Computed values

## RbYI3 in P63/m, #176
r²SCAN+rVV10 results
mass per unit volume: 4.48 g/cc
signed distance to the hull of all other phases (positive above): 50 meV per atom
cohesion energy: 3.44 eV per atom
Fermi-level density of states: 0.44 per eV per atom

## Li13Mg8Cu15Sb4 in P-3m1, #164
r2SCAN results
mass per unit volume: 4.45 g/cc
signed distance to the hull of all other phases (positive above): 34 meV per atom
cohesion energy: 2.90 eV per atom
Fermi-level density of states: 0.24 per eV per atom

## KOH in Cmc21, #36
r2SCAN results
net spin moment: 0.00 μ_B/atom

## SrPtIn in Pnma, #62
r2SCAN results
width of the spectral range with hyperbolic behavior: 0.00 eV
C*: 10
CIELAB L*: 72
colour coordinate a*: 8
CIELAB b*: -6
lowest plasma energy ħω_p over all polarisations: 3.41 eV

## TiRh in P4/mmm
PBE results
mass per unit volume: 8.35 g/cc
signed distance to the hull of all other phases (positive above): 8 meV per atom
cohesion energy: 6.24 eV per atom
Fermi-level density of states: 1.35 per eV per atom
expt.: TiRh (phase not stated): density 8.31 g/cm³

## NaRh3Ga2 in P6/mmm, #191
r2SCAN results
volume per atom: 16.9 Å^3/atom

## NaSiBO4 in P63
r²SCAN+rVV10 results
calculated energy band gap: 6.28 eV

## LiSrP in P63/mmc
r²SCAN+rVV10 results
remark: without LO-TO splitting
highest-frequency Γ mode without LO–TO splitting: 414 cm^-1